With r²SCAN on r²SCAN+rVV10 geometries, we obtain for a surface Ge atom (bonded to 3 Ge, and to Ru of the adsorbate; 0.5 Å below the adsorbate-free surface's top heavy atom; one of 2 alike) beside intact adsorbed Ru(EtCp)2 on p(2×2) asymmetric-dimer reconstruction of clean Ge(100) (surface coverage 0.78 nm⁻²) (remark: partly dissociated, with a bond stretched by over 18%) a Bader charge on Ge in the ground state of 0.07 e, a Bader charge of Ge with the core hole (hole charge included) of -0.25 e and a highest minus lowest initial-state Ge 3d5/2 core-level shift (CLS) among like atoms of 0.07 eV.

Calculations on germanium on the aluminum site in cubic rhodium aluminide (RhAl) [Pm-3m] with r2SCAN yield a Bader charge on Ge of 0.38 e, a magnetic moment on the Ge atom of 0 μ_B, a relaxation volume of 1.4 Å³, a nearest Ge–Rh separation of 2.56 Å and a nearest Ge–Al separation of 3.01 Å.